DFT results

hydroxylated α-Al$_{2}$O$_{3}$(0001) slab carrying 15.3 bridging OH groups per square nanometer of surface, F atom (in F5Mo; bonded to Mo) of the adsorbed product of the step O-H* + MoF6 → O-MoF5* + HF, areal coverage of 0.73 per square nanometer | PBEsol ΔSCF on r2SCAN+rVV10 geometries (remark: not checked against measurements; the product may have lower forms; less sure, as electrons probably drifted into a level that the hole pulls down; a charge-transfer final state, so the main line may lie higher) | F 1s binding energy minus that of F bonded to Mo in gaseous MoF$_{6}$: -4.44 eV